According to r²SCAN, the Si_3≡Si• defect near the interface of SiO2 on Si-strained Si0.75Ge0.25(001) (0.8 Å into the Si0.75Ge0.25 from interface 2, total charge +1, reaction: Si-H + H in a bond of the channel → bare Si + H2) (remark: one path at one site in one model; the reactants have a lower arrangement; the same calculation in HSE06 missed its lab check) has a relative IS energy (reference: neutral dangling bond alone + H2 gas + hole at Ev of Si0.75Ge0.25) of 0.12 eV.

According to HSE, a Si dangling bond backed by two Si and one Ge near the interface of the HfO2/SiO2 stack on Si0.75Ge0.25(001) strained to Si (0.4 Å into the Si0.75Ge0.25 from interface 1, the upper (001) face of Si0.75Ge0.25 against SiO2, total charge +1, reaction: Si-H + H on an anion → bare Si + H2) (remark: one path at one site in one model; the reactants have a lower arrangement; this method missed its lab check) has a relative IS energy (reference: neutral dangling bond alone + H2 gas + hole at Ev of Si0.75Ge0.25) of -0.25 eV.